Computed values

Crystal & System & Theory & Remark & Result \\
\hline
V_O in a-In-Ga-Zn-O (In:Ga:Zn = 1:3:2) & independent structural model 6 with 168 atoms & HSE06 (relaxed in HSE06) & a learned potential made the glass; not checked against measurements & macroscopic migration barrier, highest saddle on the easiest long-range path minus deepest-site energy, q = +2 1.69 eV \\
H interstitial in amorphous In2O3 & independent structural model 2 with 180 atoms & DD-PBE0 & a learned potential made the glass; the activation energy is too high, to judge by measurements & macroscopic migration barrier, highest saddle on the easiest long-range path minus deepest-site energy, q = +1 1.37 eV \\
interstitial H in amorphous InGaZnO4 (cooled at 3 K/ps) & mean over samples & HISS & a learned potential made the glass; the activation energy is too high, to judge by measurements & macroscopic migration barrier, highest saddle on the easiest long-range path minus deepest-site energy, q = +1 1.39 eV \\
V_O in a-In-Ga-Zn-O (In:Ga:Zn = 3:2:1) & independent structural model 8 with 174 atoms & DD-PBE0 & a learned potential made the glass; not checked against measurements & macroscopic migration barrier, highest saddle on the easiest long-range path minus deepest-site energy, q = +2 1.40 eV \\
interstitial H in non-crystalline In-Zn oxide of metal ratio In:Zn = 1:2 & independent structural model 3 with 156 atoms & HSE06 (relaxed in HSE06) & a learned potential made the glass; the activation energy is too high, to judge by measurements & macroscopic migration barrier, highest saddle on the easiest long-range path minus deepest-site energy, q = +1 1.47 eV \\
V_O in a-In-Ga-Zn-O (In:Ga:Zn = 1:1:4) & independent structural model 6 with 156 atoms & r2SCAN meta-GGA & a learned potential made the glass; not checked against measurements; corrected for the glass's own relaxation & macroscopic migration barrier, highest saddle on the easiest long-range path minus deepest-site energy, q = +2 1.49 eV \\
missing oxygen atom in amorphous In-Zn oxide with an In-to-Zn atomic ratio of 5:1 & independent structural model 1 with 174 atoms & HSE06 hybrid DFT & a learned potential made the glass; not checked against measurements & macroscopic migration barrier, highest saddle on the easiest long-range path minus deepest-site energy, q = +2 1.21 eV \\
V_O in a-In-Ga-Zn-O (In:Ga:Zn = 2:1:3) & independent structural model 7 with 162 atoms & HSE06 (relaxed in HSE06) & a learned potential made the glass; not checked against measurements & macroscopic migration barrier, highest saddle on the easiest long-range path minus deepest-site energy, q = +2 1.48 eV \\
interstitial H in non-crystalline In-Ga oxide of metal ratio In:Ga = 1:2 & independent structural model 5 with 180 atoms & HSE06 (relaxed in HSE06) & a learned potential made the glass; the activation energy is too high, to judge by measurements & macroscopic migration barrier, highest saddle on the easiest long-range path minus deepest-site energy, q = +1 1.38 eV \\
interstitial H in amorphous In-Ga-Zn oxide (In:Ga:Zn = 1:1:2) & 162-atom sample no. 6 & HSE06 (relaxed in HSE06) & a learned potential made the glass; the activation energy is too high, to judge by measurements & macroscopic migration barrier, highest saddle on the easiest long-range path minus deepest-site energy, q = +1 1.32 eV \\
missing oxygen atom in amorphous Ga-Zn oxide with an Ga-to-Zn atomic ratio of 2:1 & independent structural model 5 with 168 atoms & r2SCAN meta-GGA & a learned potential made the glass; not checked against measurements; a lower path may be missing & macroscopic migration barrier, highest saddle on the easiest long-range path minus deepest-site energy, q = +2 1.39 eV \\
an O vacancy in amorphous In-Zn oxide (In:Zn = 1:3) & 153-atom sample no. 1 & HSE06 (relaxed in HSE06) & a learned potential made the glass; not checked against measurements & macroscopic migration barrier, highest saddle on the easiest long-range path minus deepest-site energy, q = +2 1.00 eV \\
missing oxygen atom in amorphous In-Ga oxide with an In-to-Ga atomic ratio of 1:5 & independent structural model 2 with 180 atoms & HSE06 hybrid DFT & a learned potential made the glass; not checked against measurements & macroscopic migration barrier, highest saddle on the easiest long-range path minus deepest-site energy, q = +2 1.45 eV \\
interstitial H in non-crystalline Ga-Zn oxide of metal ratio Ga:Zn = 1:2 & independent structural model 2 with 156 atoms & r2SCAN meta-GGA & a learned potential made the glass; the activation energy is too high, to judge by measurements & macroscopic migration barrier, highest saddle on the easiest long-range path minus deepest-site energy, q = +1 1.57 eV \\
interstitial H in amorphous In-Ga oxide (In:Ga = 3:1) & 180-atom sample no. 6 & r2SCAN meta-GGA & a learned potential made the glass; the activation energy is too high, to judge by measurements & macroscopic migration barrier, highest saddle on the easiest long-range path minus deepest-site energy, q = +1 1.04 eV \\
interstitial H in non-crystalline In-Zn oxide of metal ratio In:Zn = 2:1 & independent structural model 7 with 168 atoms & HSE06 hybrid DFT & a learned potential made the glass; the activation energy is too high, to judge by measurements & macroscopic migration barrier, highest saddle on the easiest long-range path minus deepest-site energy, q = +1 1.40 eV \\
interstitial H in non-crystalline Ga-Zn oxide of metal ratio Ga:Zn = 1:5 & independent structural model 1 with 150 atoms & HISS & a learned potential made the glass; the activation energy is too high, to judge by measurements; the highest saddle's energy is only estimated & macroscopic migration barrier, highest saddle on the easiest long-range path minus deepest-site energy, q = +1 1.52 eV \\
V_O in a-In-Ga-Zn-O (In:Ga:Zn = 2:1:1) & independent structural model 5 with 171 atoms & DD-PBE0 & a learned potential made the glass; not checked against measurements & macroscopic migration barrier, highest saddle on the easiest long-range path minus deepest-site energy, q = +2 1.48 eV \\
H interstitial in amorphous In-Ga-Zn-O (In:Ga:Zn = 1:4:1) & independent structural model 4 with 174 atoms & HSE06 (relaxed in HSE06) & a learned potential made the glass; the activation energy is too high, to judge by measurements & macroscopic migration barrier, highest saddle on the easiest long-range path minus deepest-site energy, q = +1 1.60 eV \\
H interstitial in amorphous In-Ga-Zn-O (In:Ga:Zn = 1:3:6) & independent structural model 7 with 154 atoms & r2SCAN meta-GGA & a learned potential made the glass; the activation energy is too high, to judge by measurements & macroscopic migration barrier, highest saddle on the easiest long-range path minus deepest-site energy, q = +1 1.12 eV \\
H interstitial in amorphous In-Ga-Zn-O (In:Ga:Zn = 1:2:1) & independent structural model 8 with 171 atoms & HISS & a learned potential made the glass; the activation energy is too high, to judge by measurements; the highest saddle's energy is only estimated & macroscopic migration barrier, highest saddle on the easiest long-range path minus deepest-site energy, q = +1 1.76 eV \\
an O vacancy in amorphous In-Ga-Zn oxide (In:Ga:Zn = 3:1:1) & 168-atom sample no. 7 & HISS & a learned potential made the glass; not checked against measurements; corrected for the glass's own relaxation & macroscopic migration barrier, highest saddle on the easiest long-range path minus deepest-site energy, q = +2 1.11 eV \\
H interstitial in amorphous In-Ga-Zn-O (In:Ga:Zn = 10:1:1) & independent structural model 2 with 177 atoms & HSE06 hybrid DFT & a learned potential made the glass; the activation energy is too high, to judge by measurements & macroscopic migration barrier, highest saddle on the easiest long-range path minus deepest-site energy, q = +1 1.72 eV \\
H interstitial in amorphous In-Ga-Zn-O (In:Ga:Zn = 4:1:1) & mean value over samples & r2SCAN meta-GGA & a learned potential made the glass; the activation energy is too high, to judge by measurements & macroscopic migration barrier, highest saddle on the easiest long-range path minus deepest-site energy, q = +1 1.34 eV \\
O-vacancy defect in amorphous Ga2O3 & independent structural model 3 with 180 atoms & HISS & a learned potential made the glass; not checked against measurements & macroscopic migration barrier, highest saddle on the easiest long-range path minus deepest-site energy, q = +2 1.73 eV \\
V_O in a-In-Ga-Zn-O (In:Ga:Zn = 2:1:2) & independent structural model 2 with 161 atoms & DD-PBE0 & a learned potential made the glass; not checked against measurements & macroscopic migration barrier, highest saddle on the easiest long-range path minus deepest-site energy, q = +2 1.42 eV \\